Computed values

r²SCAN predicts that a neutral vacant O site (4-fold site) in LaLuO<sub>3</sub> (lanthanum lutetium oxide) (P6<sub>3</sub>/mmc) (30-atom cell) has a mean outward shift of the defect site's first shell of neighbours of 0.061 Å and a largest shift of a host atom of 0.078 Å.
LDA predicts that Mn replacing Zn (site 3 of 4) in Cd<sub>3</sub>Zn<sub>4</sub>O<sub>7</sub> (Cm) (1 in 12) has a net spin moment of the cell of 4.92 μB and a largest spin moment on one atom of 4.525 μB.
GGA-PBEsol gives In replacing Ga in Ba<sub>2</sub>GaBi<sub>5</sub> (I4mm) (1 in 4) a lattice constant a of 7.003 Å, a lattice constant c of 10.57 Å, a mean distance from the doped site to its 4 nearest neighbours of 3.435 Å and a change in volume per atom of 1.316 %.
vdW-DF-C09 predicts that ZrVGe (I4/mmm) (remark: doubtful: it includes the strain energy of another functional's geometry) has an energy of formation of -0.71 eV/atom.
OFR2 gives a neutral vacant Si site in Sr<sub>2</sub>RuCoSi<sub>2</sub> (P-4m2) (24-atom cell) a density of states within about 0.4 eV of the Fermi level of 0.698 states/eV per atom.
HSE predicts that a neutral F self-interstitial in K<sub>3</sub>ZnF<sub>6</sub> (I4/m) (30-atom cell) has a density of states within about 0.4 eV of the Fermi level of 0.375 states/eV per atom.
r²SCAN+rVV10 gives a (010)-oriented surface of K<sub>2</sub>BC<sub>3</sub>N<sub>3</sub> (Fdd2) (13.3 Å film) an electron affinity of 1.28 eV.
HSE gives a thin film exposing the (010) face of ScZrZn<sub>3</sub> (about 13 Å thick (on the ordered crystal's own axes)) a density of states within about 0.2 eV of the Fermi level of 0.536 states/eV per atom.